Calculated properties

Q: What does r²SCAN give for a Zn atom (bonded to 4 O; 3.66 Å from the defect) at an O vacancy (charge 0; the missing O was bonded to 2 Ga and 1 Zn; nearest metals In at 2.1 Å, Zn at 2.1 Å, Ga at 2.2 Å, Ga at 2.9 Å and In at 3.2 Å) in non-crystalline InGaZnO4 (remark: such values missed their lab check; a learned potential made the glass)?
A: The ⁶⁷Zn quadrupolar coupling constant C_Q is 19.8 MHz and the asymmetry ηQ of the quadrupole coupling tensor is 0.86.